## HfO$_{2}$(-111) (monoclinic, clean surface), surface Hf atom (bonded to H and 6 O; 0.8 Å below the adsorbate-free surface's top heavy atom) beside reacted SiH4 (split into SiH3 (on O) and H (on Hf)), 0.76 nm⁻² coverage
r²SCAN ΔSCF on r²SCAN+rVV10 geometries results
remark: its lab check passed, but had no case like this; other products may be lower; less sure for a transition metal in a compound
Hf 4f7/2 binding energy shift relative to the substrate peak: -0.45 eV
initial-state part of BE(Hf 4f7/2) − BE(substrate Hf 4f7/2): -0.53 eV
ΔBE_final(Hf 4f7/2) vs. substrate peak: 0.08 eV